First-principles data

PBE predicts that MnCoP (Pnma) has a near-Fermi-level density of states (DOS, window half-width ≈ 0.4 eV) of 0.494 states/eV per atom, a spin polarisation in the vicinity of the Fermi level of -19.77 % and a highest spin moment of any atom of 2.678 μ_B. LDA predicts that molybdenum on the cobalt site in ZrCo₂ (Fd3̄m) (with 25% molybdenum) has a near-Fermi-level density of states (DOS, window half-width ≈ 0.4 eV) of 1.096 states/eV per atom. LDA gives MnFe₃Co₂Ni₁₀ (Pmm2) (dopants on nearby sites) a near-Fermi-level density of states (DOS, window half-width ≈ 0.4 eV) of 1.098 states/eV per atom, a spin polarisation in the vicinity of the Fermi level of -24.35 %, a total spin magnetic moment of the cell of 19.07 μ_B and a highest spin moment of any atom of 2.738 μ_B. PBEsol gives FeCo3Ni4B4 (Amm2) a near-Fermi-level density of states (DOS, window half-width ≈ 0.4 eV) of 0.893 states/eV per atom, a spin polarisation in the vicinity of the Fermi level of -26.85 %, a highest spin moment of any atom of 1.909 μ_B and a ΔE_mix vs. Fmmm FeNiB and Fmmm CoNiB of 4.764 meV/atom.